crystal	symmetry	case	theory	result
ScAu4Zn2Al	R-3m	neutral Al-on-Sc antisite, 32-atom cell	SOGGA	density of states within about 0.4 eV of the Fermi level 0.342 states/eV per atom
RuVMoZr3Si3	Pm	-	LDA	density of states within about 0.4 eV of the Fermi level 0.909 states/eV per atom; largest spin moment on one atom 0.000 μB
intermetallic Sc4Ag2ZnAl	R-3m	neutral silver vacancy defect, 32 atoms per supercell	optPBE-vdW	density of states within about 0.4 eV of the Fermi level 0.989 states/eV per atom
intermetallic ReFe	Pmma	-	HSE06	density of states within about 0.4 eV of the Fermi level 0.672 states/eV per atom